Computed values

[LC-ωPBE-D3(BJ)/SMD//B3LYP-D4] the aqueous cleavage of the Si-O bond of Si(OH)2F-OSiH3 (a cluster model of SiO2) by water (helped by H3PO4), 3 further explicit waters, etchant at 1 mol/L, associative path (remark: this method missed its lab check): ΔG(separated reactants → reactant complex) at 25 °C = 29.1 kJ mol⁻¹, G(TS1) − G(separated reactants) for Si–O formation at 25 °C = 52.8 kJ mol⁻¹, G_rel of the 1st intermediate (adduct, T = 25 °C, referenced to separated reactants) = 46.6 kJ mol⁻¹, G_rel of the 2nd TS (H transfer, 25 °C, reference: reactants at infinite separation) = 44.3 kJ mol⁻¹, Gibbs energy ΔG of the 2nd intermediate (addition complex) relative to the infinitely separated reactants at 25 °C = 45.7 kJ mol⁻¹, ΔG‡ for H transfer via TS3 measured from the separated reactants at 25 °C = 48.1 kJ mol⁻¹
[r2SCAN ΔSCF on r2SCAN+rVV10 geometries] silicon (100) surface in the 2×1 reconstruction with one hydrogen atom bonded to each dimer atom, C atom (in CO2; bonded to 2 O, and to Si of the surface) of reacted CO2 (inserted into a surface Si-Si bond), coverage 0.85 per nm² (remark: other products may be lower; less sure, as electrons probably drifted into a level that the hole pulls down): C 1s core ionization energy (relative to the vacuum level of the surface with no adsorbate, calibrated using one experimental peak) = 292.11 eV
[optB88-vdW//rev-vdW-DF2] reaction 7/2 [AlH(CH3)2]2(g) + 1/3 [CuI]3(g) → CuAl2(s) + 4 Al(CH3)3(g) + Al(CH3)2I(g) + 7/2 H2(g) (remark: this method missed its lab check, putting depositions too far uphill): E_elec(products) − E_elec(reactants) = 1.24 eV, ΔG at 200 °C with each gas at 1 bar = -2.14 eV, ΔG at 300 °C with each gas at 1 bar = -2.78 eV, ΔG at 400 °C with each gas at 1 bar = -3.43 eV
[optB88-vdW//r2SCAN+rVV10] a-SiO2 with a surface OH coverage of 4.1 per nm², reaction O-H* + Si(NCO)4 → O-Si(NCO)3* + HNCO, 1.45 nm² cell (remark: r2SCAN+rVV10 missed its lab check on barriers; one patch of a glass that a learned potential made; the adsorbed and transition states count from slightly different forms of the surface; the slab has a lower form): barrier height measured from the adsorbed state = 1.50 eV
[DD-r2SCAN] monoclinic hafnium(IV) oxide, tantalum interstitial, net spin 1 μB at charge +2 and 0 μB at charge +1: (+2/+1) defect level above the top of the valence band = 4.69 eV, (+2/+1) defect level below the bottom of the conduction band = 1.89 eV
[DFT (PBEsol)] In/Nb co-substituted Pca2₁ Hf0.5Zr0.5O2 (In on 12.5% of cation sites, Nb on 12.5% of cation sites), stress-free, one quasi-random Hf12Zr12In4Nb4O64 cell, uniform polarization reversal with the polar and spacer layers swapping roles (remark: not checked against measurements): relative energy of the reversed state (initial state = 0, dopants not redistributed) = -0.5 meV per formula unit, half the switched polarization along c = 53.7 μC cm⁻²
[ωB97X-D3(BJ)] gaseous InMe3(OH2)⁺, doublet, cation of: aquatrimethylindium: zero-point energy E_ZP = 3.516 eV
[RPBE on rescaled rev-vdW-DF2 geometries] Nb in place of one Al atom 2.5 Å below the Al/Sc-terminated Al3Sc(111) surface (remark: the same calculation in rev-vdW-DF2 missed its lab check on pure metals): E_f(Nb_Al) with respect to solid Nb and Al = 0.96 eV, energy of segregation from the corresponding site 4.9 Å deep to this site (negative if favorable) = -0.12 eV
[DFT (r2SCAN)] low-density amorphous InGaZnO4 (5.53 g/cm³), O vacancy holding one H (charge 0; as H on metal; the missing O was bonded to 1 In, 1 Ga and 1 Zn; nearest metals Zn at 1.8 Å, In at 2.4 Å, Ga at 2.8 Å, In at 3.2 Å and Zn at 3.4 Å) (remark: not checked against measurements; a learned potential made the glass; it may ionize in a larger cell; this form is never the stable one in HSE06): standard deviation of the full EPR spectrum due to In, Ga and H hyperfine splittings = 573.1 mT, standard deviation of the full EPR spectrum due to In, Ga and H hyperfine splittings excluding the largest-contributing nucleus = 19.3 mT, participation ratio P of the spin distribution (~170-atom cell, whole cell = 1) = 0.028
[rev-vdW-DF2] SiH2CH3 adsorbed on NiSi(111) exposing both Ni and Si atoms (remark: this method missed its lab check): ΔE_form with CH4, SiH4 and H2 gases as the energy reference = -0.72 eV
[DFT (r2SCAN)] a-Ga-Zn-O (cation ratio Ga:Zn = 1:5), Zn atom (neighbours O at 1.99, 2.06, 2.13 and 2.19 Å; H at 1.79 Å; nearest metal Zn at 2.86 Å; 1.79 Å from the defect) at interstitial H (charge 0; as H on metal; nearest metals Zn at 1.7 Å, Zn at 1.8 Å, Zn at 2.4 Å, Zn at 2.7 Å and Zn at 3.4 Å) (remark: a learned potential made the glass; the structure isn't a minimum in HSE06; this form is never the stable one in HSE06): s-like net spin within the atom's PAW radius = -0.001 electrons, p component of the local spin magnetization in the PAW sphere = 0.004 electrons, d-projected spin population within the atomic PAW sphere = 0.035 electrons
[DFT (PBEsol)] dimerized Ge(100) slab (2×1 reconstruction, one terminal H per dimer atom), band of the Ge-H stretch of GeH bonded to three Ge (one mode per cell) at the reacting site before the step Ge-H* + SiMe3(NMe2) → Ge-SiMe3* + HNMe2, 1.3 nm² cell (remark: not checked against measurements): infrared intensity I_⊥ (per cell, field perpendicular to the surface plane) = 22 km/mol
[CCSD(T)//ωB97X-D3(BJ)] the gas-phase dissociative electron attachment e⁻ + In(dmae) → In + dmae⁻, dmae: 2-dimethylaminoethoxo (remark: not checked against measurements): thermochemical threshold E_th(0 K) = 2.11 eV
[transition-state theory on r2SCAN+rVV10] a-Si3N4 slab terminated by NH2 (4.3 nm⁻²) and NH (4.3 nm⁻²), reaction N-H* + HfCl4 → N-HfCl3* + HCl at a full inhibitor layer of 1,2,4-triazole (bound by triazole + NH2* → C2H2N3* + NH3; 3.4 per nm²), 1.16 nm² cell, gas at 10 Pa (remark: not checked against measurements; its edge-sharing tetrahedra may be unusually reactive; one patch of a glass that a learned potential made; the slab has a lower form; with estimated vibrations): Arrhenius activation energy for reaction from the adsorbed state (250 °C) = 2.04 eV, log10(A / s⁻¹) for the reaction from the adsorbed state at 250 °C = 13.1, log10 of the rate constant from the adsorbed state in s⁻¹ at 250 °C = -6.5, decadic logarithm of the reverse reaction rate constant, k in s⁻¹, at 250 °C = 8.1, Arrhenius activation energy of the gaseous product's desorption step, 250 °C = 0.31 eV, log10 of the frequency factor for desorption of the gaseous product in s⁻¹ at 250 °C = 15.8
[r2SCAN-D4//PBE0-D3(BJ)] gas-phase reaction PI3 + H2O → PI2(OH) + HI (remark: not checked against measurements): heat of reaction at 298 K (ΔH, negative if exothermic) = 0.4 kJ mol⁻¹
[r2SCAN+rVV10] free-standing (100)-cut slab of CaF₂-type CeO2 (Fm-3m) containing 6 cation planes, with 1 NH3 taken up on each face per 29 Å² cell (remark: not checked against measurements): eff. coordination no., cation layer 1 from the surface, avg. of both faces = 6.6, eff. coordination no., cation layer 2 from the surface, avg. of both faces = 7.9, eff. coordination no., cation layer 3 from the surface, avg. of both faces = 8.0